DFT results

rVV10 predicts that YFI2 [P63/mmc] has a hole effective mass mh* harmonically averaged over directions of 0.639 m₀, a polycrystalline shear modulus in the Voigt-Reuss-Hill approximation of 14.84 GPa, a Hill-averaged Young's modulus of 38.46 GPa, a single-crystal elastic constant C11 of 82.54 GPa and a single-crystal elastic constant C12 of 36.62 GPa.
DFT (PBEsol) predicts that Ca2Zn2AsS2Cl [Imm2] has a hole effective mass mh* harmonically averaged over directions of 0.716 m₀.
r2SCAN meta-GGA predicts that CsGeSbBr6 [P312] (remark: doubtful) has a hole effective mass mh* harmonically averaged over directions of 4.598 m₀.
MS2 predicts that Pb2 S4 Sn1 Zn1 [Pm] (remark: doubtful) has a hole effective mass mh* harmonically averaged over directions of 0.610 m₀.
r2SCAN meta-GGA predicts that LiAgGa2Te4 [I-42m] has a hole effective mass mh* harmonically averaged over directions of 0.291 m₀.
rev-vdW-DF2 predicts that As1 Au1 K1 Rb1 [P2_1/m] (remark: doubtful) has a hole effective mass mh* harmonically averaged over directions of 1.528 m₀.
DFT (PBEsol) gives Br4 Hg1 Na2 [Cmmm] (remark: doubtful) a hole effective mass mh* harmonically averaged over directions of 1.470 m₀.
rVV10 predicts that F2 N2 O6 Zr1 [P-3m1] (remark: doubtful) has a hole effective mass mh* harmonically averaged over directions of 2.779 m₀.
r2SCAN+SOC predicts that ordered Ga0.4Al0.6P0.4Sb0.6 [R3m] has a hole effective mass mh* harmonically averaged over directions of 0.158 m₀.
mTASK predicts that GeSnO3 [R-3c] has a hole effective mass mh* harmonically averaged over directions of 1.363 m₀.
HISS gives ordered Sr2Cd0.5Hg0.5As2 [Cm] a hole effective mass mh* harmonically averaged over directions of 0.286 m₀ and a highest phonon frequency at q = 0 for the cell used in the calculation of 184.5 cm-1.
DFT (PBEsol) predicts that TiSiC2 [P-4m2] has a hole effective mass mh* harmonically averaged over directions of 1.182 m₀, a polycrystalline shear modulus in the Voigt-Reuss-Hill approximation of 57.26 GPa, a Hill-averaged Young's modulus of 156.0 GPa, a single-crystal elastic constant C11 of 357.9 GPa and a single-crystal elastic constant C12 of 67.38 GPa.
SOGGA predicts that Cd1 Pb3 S3 Se1 [R3m] has a hole effective mass mh* harmonically averaged over directions of 0.641 m₀.
rVV10 predicts that As3 P1 S6 [P2_1] (remark: doubtful) has a hole effective mass mh* harmonically averaged over directions of 1.031 m₀.
r2SCAN meta-GGA predicts that Lu2 O7 Si2 [Fd-3m] has a hole effective mass mh* harmonically averaged over directions of 1.346 m₀.
DFT-LDA gives BeZnSi2As4 [I-42m] a hole effective mass mh* harmonically averaged over directions of 0.173 m₀.
BEEF-vdW gives ordered Na0.75Li0.25Cl0.75Br0.25 [P4/mmm] a hole effective mass mh* harmonically averaged over directions of 1.349 m₀, a polycrystalline shear modulus in the Voigt-Reuss-Hill approximation of 16.29 GPa, a Hill-averaged Young's modulus of 40.25 GPa, a highest phonon frequency at q = 0 for the cell used in the calculation of 254.9 cm-1, a Poisson's ratio (Voigt–Reuss–Hill average) of 0.235 and an aggregate compressional wave velocity VP of 4.456 km/s.
r2SCAN meta-GGA predicts that ordered Fr3SeI0.5Br0.5 [P-6m2] (remark: doubtful) has a hole effective mass mh* harmonically averaged over directions of 3.873 m₀.
rev-vdW-DF2 gives Cs2 I5 In2 K1 [C2/m] a hole effective mass mh* harmonically averaged over directions of 1.902 m₀.
DFT (PBEsol) predicts that C1 Ga1 O1 Sc1 [R-3m] has a hole effective mass mh* harmonically averaged over directions of 0.297 m₀, a polycrystalline shear modulus in the Voigt-Reuss-Hill approximation of 109.3 GPa, a Hill-averaged Young's modulus of 271.7 GPa, a single-crystal elastic constant C11 of 363.0 GPa and a single-crystal elastic constant C12 of 86.40 GPa.
DFT-LDA gives SrBePH [P3m1] a hole effective mass mh* harmonically averaged over directions of 0.482 m₀.
vdW-DF2 gives Br1 Cl2 Rb1 [R-3m] a hole effective mass mh* harmonically averaged over directions of 2.033 m₀, a polycrystalline shear modulus in the Voigt-Reuss-Hill approximation of 6.15 GPa, a Hill-averaged Young's modulus of 16.33 GPa, a single-crystal elastic constant C11 of 23.84 GPa and a single-crystal elastic constant C12 of 13.18 GPa.
r2SCAN meta-GGA gives ordered Mg2Sn0.5Si0.5O4 [F-43m] (remark: doubtful) a hole effective mass mh* harmonically averaged over directions of 3.500 m₀.
r2SCAN meta-GGA predicts that ordered ZnSe0.2Te0.8 [Imm2] has a hole effective mass mh* harmonically averaged over directions of 0.253 m₀.
r2SCAN meta-GGA gives Ir1 Li1 Te2 [R-3m] a hole effective mass mh* harmonically averaged over directions of 0.698 m₀.
HSE06 hybrid DFT predicts that ordered K1.5Na0.5HOCl [Pm] has a hole effective mass mh* harmonically averaged over directions of 2.760 m₀.
r2SCAN+D3(BJ) gives Ga6 S1 Se5 [P3m1] a hole effective mass mh* harmonically averaged over directions of 0.348 m₀.
r2SCAN+rVV10 gives BiSb3STe5 [R3m] a hole effective mass mh* harmonically averaged over directions of 0.318 m₀.
DFT (PBEsol) predicts that P1 Rb1 S1 Se2 [Immm] (remark: doubtful) has a hole effective mass mh* harmonically averaged over directions of 0.676 m₀.
DFT-LDA predicts that LiCa2AsO [P4/mmm] has a hole effective mass mh* harmonically averaged over directions of 0.141 m₀.
r2SCAN+D3(BJ)-ATM gives Ba2 O9 Sn2 Sr1 Ti1 [P-3m1] a hole effective mass mh* harmonically averaged over directions of 1.107 m₀ and a highest phonon frequency at q = 0 for the cell used in the calculation of 790.1 cm-1.
DFT-LDA gives half-Heusler HfRhAs [F-43m] a hole effective mass mh* harmonically averaged over directions of 0.269 m₀, a polycrystalline shear modulus in the Voigt-Reuss-Hill approximation of 62.23 GPa, a Hill-averaged Young's modulus of 167.2 GPa, a single-crystal elastic constant C11 of 238.9 GPa and a single-crystal elastic constant C12 of 147.0 GPa.